DFT results

orthorhombic CuSiB₆ (No. 64), (010) facet, alternative termination / DFT-r2SCAN (remark: may be polar) / surface energy γ: 1.87 J/m2
rhombohedral (NH₄)₃KSn₄F₁₂ (No. 146), (02-21) facet / DFT-r2SCAN (remark: perhaps lowered by a distortion) / surface energy γ: 0.14 J/m2
monoclinic In₅Se (No. 12), (20-1) facet / DFT-r2SCAN (remark: on the In side of (20−1), nearest to In) / r2SCAN dissociative adsorption energy of CO₂ (adjacent fragments): 0.70 eV
In4SbP3 (I-42m) / evGW0 from r2SCAN / evGW0 direct band gap: 0.99 eV